crystal	symmetry	method	cell volume per atom [Å^3/atom]
Ga2Ir6B	I4/m	r²SCAN+rVV10	13.5
Sn2HfS4	C2/m	r²SCAN+rVV10	26.9
inverse perovskite AlSc3N	-	r2SCAN meta-GGA	17.1
SnCdCaP2	R-3m	r2SCAN meta-GGA	23.6